{"formula": "Ag₂PoSe₃", "sg": "C2/c", "xc": "r2SCAN+rVV10", "resistivity times mean free path along worst axis [×10⁻¹⁶ Ω m²]": 213}
{"formula": "Pt₂FeMg", "sg": "P4/mmm", "xc": "DFT (r2SCAN)", "resistivity times mean free path along worst axis [×10⁻¹⁶ Ω m²]": 38.5}
{"formula": "Hf4GaGe7", "sg": "I-4m2", "xc": "DFT (r2SCAN)", "resistivity times mean free path along worst axis [×10⁻¹⁶ Ω m²]": 68.7}
{"formula": "Ti₅Sb₃S", "sg": "P6₃/mcm", "xc": "DFT (r2SCAN)", "resistivity times mean free path along worst axis [×10⁻¹⁶ Ω m²]": 29.0}
{"formula": "AuPt₃As₈", "sg": "R-3", "xc": "DFT (r2SCAN)", "resistivity times mean free path along worst axis [×10⁻¹⁶ Ω m²]": 29.7}
{"formula": "YCaSi₂", "sg": "Cmcm", "xc": "DFT (r2SCAN)", "resistivity times mean free path along worst axis [×10⁻¹⁶ Ω m²]": 252}
{"formula": "Al₂Zn₂La", "sg": "P4/nmm", "xc": "DFT (r2SCAN)", "resistivity times mean free path along worst axis [×10⁻¹⁶ Ω m²]": 21.4}
{"formula": "Cu₂BiSe₃", "sg": "Cc", "xc": "r2SCAN+rVV10", "resistivity times mean free path along worst axis [×10⁻¹⁶ Ω m²]": 28.9}
{"formula": "SmIr2B2", "sg": "Fddd", "xc": "DFT (r2SCAN)", "resistivity times mean free path along worst axis [×10⁻¹⁶ Ω m²]": 21.4}
{"formula": "SrCu6Zn6", "sg": "Immm", "xc": "DFT (r2SCAN)", "resistivity times mean free path along worst axis [×10⁻¹⁶ Ω m²]": 14.6}
{"formula": "W₅V₆Nb", "sg": "Immm", "xc": "DFT (r2SCAN)", "resistivity times mean free path along worst axis [×10⁻¹⁶ Ω m²]": 6.91}
{"formula": "CaNiRhAs2", "sg": "I-4m2", "xc": "DFT (r2SCAN)", "resistivity times mean free path along worst axis [×10⁻¹⁶ Ω m²]": 13.4}